Calculated properties

(01-12) surface of α-AlF3 at its hexacoordinate site, reaction Al* + F* + HNMe2(g) → Al(NMe2)* + HF(g) at a top Al atom (originally bonded to 6 F), cell area 1.92 nm²; HSE06-D3(BJ)//r2SCAN+rVV10 (remark: not checked against measurements); reaction energy ΔE for taking up the ligand 1.13 eV
(10-14)-oriented MnCl2 surface, reaction Mn* + Cl* + Hacnac(g) → Mn(acnac)* + HCl(g) (acnac = 4-iminopent-2-en-2-olate) at a top Mn atom (originally bonded to 5 Cl), cell area 1.58 nm²; rev-vdW-DF2//r2SCAN+rVV10 (remark: not checked against measurements); reaction energy ΔE for taking up the ligand 0.33 eV
bare (0001) surface of α-Al2O3, reaction AlCl3* + pyridine(g) → AlCl3(py)* (py = pyridine) at a top Al atom (originally bonded to 3 O), cell area 1.37 nm²; r2SCAN+rVV10 (remark: not checked against measurements; a state may be metastable); reaction energy ΔE for taking up the ligand 1.11 eV
bare CaO(100) surface, reaction Ca(OCH3)* + CH3OH(g) → Ca(OCH3)2* + H* (on O) at a top Ca atom (originally bonded to 5 O), cell area 1.37 nm²; r2SCAN+rVV10 (remark: not checked against measurements); reaction energy ΔE for taking up the ligand -1.19 eV
(101)-oriented ZnF2 surface, reaction Zn* + F* + Sn(acac)2(g) → Zn(acac)* + SnF(acac)(g) at a top Zn atom (originally bonded to 5 F), cell area 1.32 nm²; HSE06-D3(BJ)//r2SCAN+rVV10 (remark: not checked against measurements); reaction energy ΔE for taking up the ligand -0.71 eV
InF3(01-12), reaction In(tfac)* + F* + Htfac(g) → In(tfac)2* + HF(g) (tfac = trifluoroacetylacetonate) at a top In atom (originally bonded to 6 F), 1.17 nm² cell; r2SCAN+rVV10 (remark: not checked against measurements; a state may be metastable); reaction energy ΔE for taking up the ligand 0.10 eV
(10-14) surface of CoCl2 with one extra CoCl2 unit, reaction Co(acac)* + Cl* + Hacac(g) → Co(acac)2* + HCl(g) at the added Co atom (originally bonded to 4 Cl), cell area 1.49 nm²; rev-vdW-DF2//r2SCAN+rVV10 (remark: not checked against measurements; its electronic state is in doubt); reaction energy ΔE for taking up the ligand 0.22 eV
bare (111) facet of bixbyite-structured Sc2O3, reaction Sc* + CH3OH(g) → Sc(OCH3)* + H* (on O) at a top Sc atom (originally bonded to 5 O), cell area 1.67 nm²; HSE06-D3(BJ)//r2SCAN+rVV10 (remark: not checked against measurements); reaction energy ΔE for taking up the ligand -1.88 eV
5-coordinated surface site of GaF3 (01-12), reaction Ga* + F* + Hacnac(g) → Ga(acnac)* + HF(g) (acnac = 4-iminopent-2-en-2-olate) at a top Ga atom (originally bonded to 5 F), cell area 2.01 nm²; rev-vdW-DF2//r2SCAN+rVV10 (remark: not checked against measurements); reaction energy ΔE for taking up the ligand -1.17 eV
fluorine-terminated m-HfO2(-111) with a F surface density of 18.3 nm⁻², reaction HfCl* + F* + SiCl4(g) → HfCl2* + SiFCl3(g) at a top Hf atom (originally bonded to 6 F; already out on the surface, 6.3 Å from its lattice site), restructured surface, 1.31 nm² supercell; HSE06-D3(BJ)//r2SCAN+rVV10 (remark: not checked against measurements; the surface has many rebuilt forms, and lower ones may exist; the surface is metastable, as it has a lower form); reaction energy ΔE for taking up the ligand -0.28 eV
amorphous HfOF2 model, reaction Hf(HCOO)2* + F* + HCOOH(g) → Hf(HCOO)3* + HF(g) at a top Hf atom (originally bonded to 6 F), cell area 1.39 nm²; ωB97M-V//r2SCAN+rVV10 (remark: not checked against measurements; a state may be metastable; one site of one small amorphous model); reaction energy ΔE for taking up the ligand -0.09 eV
SnF4(001), reaction Sn(OCH3)3* + F* + CH3OH(g) → Sn(OCH3)4* + HF(g) at a top Sn atom (originally bonded to 6 F), 1.65 nm² cell; rev-vdW-DF2//r2SCAN+rVV10 (remark: not checked against measurements; a state may be metastable); reaction energy ΔE for taking up the ligand 0.48 eV